Computed values

With r2SCAN, we obtain for rutile MgF₂ (P4₂/mnm, tetragonal) a highest phonon at Γ with LO-TO splitting of 623 cm⁻¹.
In experiments on BN (F-43m), the zone-centre LO phonon is 1305 cm⁻¹ (cubic, zinc blende, 298 K, Raman scattering). With r2SCAN+D4, we obtain for c-BN a highest phonon at Γ with LO-TO splitting of 1309 cm⁻¹ and a LO phonon at Γ of 1309 cm⁻¹.
Calculations on scheelite-type BaMoO₄ with revPBE+D3 yield a highest phonon at Γ with LO-TO splitting of 886 cm⁻¹.
Measurements on SnTe (Fm-3m) find a zone-centre LO phonon of 17.2 meV, or 139 cm⁻¹ (rock salt, 4 K). Calculations on rock-salt SnTe with HSE06 yield a highest phonon at Γ with LO-TO splitting of 116 cm⁻¹ and a LO phonon at Γ of 116 cm⁻¹.
Experiment gives CaO (Fm-3m) a zone-centre LO phonon of 577 cm⁻¹. With PBE0, we obtain for lime (CaO) a highest phonon at Γ with LO-TO splitting of 571 cm⁻¹ and a LO phonon at Γ of 571 cm⁻¹.
As measured, EuSe (Fm-3m) has a zone-centre LO phonon of 189 cm⁻¹ (cubic, 2 K, IR measurement). Calculations on rock-salt EuSe with AM05 (remark: the same as without the splitting, since it is a metal in AM05) yield a highest phonon at Γ with LO-TO splitting of 147 cm⁻¹.
Calculations on ZnAl2O4 spinel (Fd-3m) with revPBE yield a highest phonon at Γ with LO-TO splitting of 776 cm⁻¹.
When EuS (Fm-3m) is measured, the zone-centre LO phonon is 266 cm⁻¹ (300 K). With rev-vdW-DF2, we obtain for rock-salt EuS (Fm-3m) (remark: the same as without the splitting, since it is a metal in rev-vdW-DF2) a highest phonon at Γ with LO-TO splitting of 213 cm⁻¹.
With PBE0, we obtain for tetragonal WOCl₄ (I4, tetragonal) a highest phonon at Γ with LO-TO splitting of 970 cm⁻¹.
Calculations on α-KHF2 (I4/mcm) with PBE0 yield a highest phonon at Γ with LO-TO splitting of 1697 cm⁻¹.
Calculations on trigonal Li₂ZrF₆ (P-31m, trigonal) with r2SCAN yield a highest phonon at Γ with LO-TO splitting of 633 cm⁻¹.
Experiment gives YbS (Fm-3m) a zone-centre LO phonon of 272 cm⁻¹ (300 K). With rVV10, we obtain for rock-salt YbS (remark: the same as without the splitting, since it is a metal in rVV10) a highest phonon at Γ with LO-TO splitting of 217 cm⁻¹.
Experimentally, NiO (Fm-3m) has a zone-centre LO phonon of 580 cm⁻¹ (298 K, green NiO, infrared). With revPBE, we obtain for bunsenite (NiO) a highest phonon at Γ with LO-TO splitting of 418 cm⁻¹ and a LO phonon at Γ of 418 cm⁻¹.
Experiment gives RbF (Fm-3m) a zone-centre LO phonon of 289 cm⁻¹ (rock salt). With RPBE, we obtain for rock-salt RbF (Fm-3m) a highest phonon at Γ with LO-TO splitting of 234 cm⁻¹ and a LO phonon at Γ of 234 cm⁻¹.
As measured, ZnO (P63mc) has a zone-centre LO phonon of 591 cm⁻¹ (wurtzite, E1, bulk, Raman spectroscopy). Calculations on wurtzite ZnO (P63mc) with PBE0 yield a highest phonon at Γ with LO-TO splitting of 588 cm⁻¹.
Calculations on honeycomb Na₂IrO₃ with revPBE+D3 (remark: the same as without the splitting, since it is a metal in revPBE+D3) yield a highest phonon at Γ with LO-TO splitting of 538 cm⁻¹.